First-principles data

r2SCAN meta-GGA gives Pb at the Ta position (Pb$_{Ta}$) (site 3 of 3) in TiTa$_3$NbC$_5$ in R3m, #160 (dopant: Pb, 16.7%) a mean density of states in a window of roughly ±0.4 eV centred on E$_F$ of 0.257 states/eV per atom.

rev-vdW-DF2 predicts that the neutral La vacancy (V$_{La}$) in a sheet of LaTe$_3$ (lanthanum tritelluride) (simulation box of 32 atoms) has a work function Φ of 5.47 eV.

rSCAN predicts that the (100) surface of BSbO4 in I-4 (4.8 Å film) (remark: doubtful: it includes the strain energy of another functional's geometry) has a surface energy of 1.17 J m-2.

DFT (PBE) gives a neutral native In interstitial (In$_{i}$) in In$_2$PAs in P$\bar{4}$m2, #115 (simulation box of 32 atoms) a displacement d$_{max}$ of the most displaced host atom of 0.314 angstrom.